Simulation summary

r2SCAN predicts that Ag3Pd2Sn in C2 (at 2.5 GPa) has an electronic density of states near the Fermi level (within about 0.2 eV) of 0.318 states/eV per atom.

r2SCAN gives RuCrV₂N₄ in No. 156 an atomic volume of 8.7 Å3/atom.

PBEsol predicts that HfTiSi2O8 in I-4m2 has a ρ of 5.555 g cm⁻³, a mean NN distance of 1.700 Å, an a of 6.440 Å, a unit-cell parameter c of 5.917 Å and an average Ti-site bond length (8 nearest neighbors) of 2.113 Å.

r2SCAN predicts that PtMnLaGe₂ in No. 119 ((001)-plane biaxial strain: -1%) has a magnetic moment per atom of 0.00 μB per atom.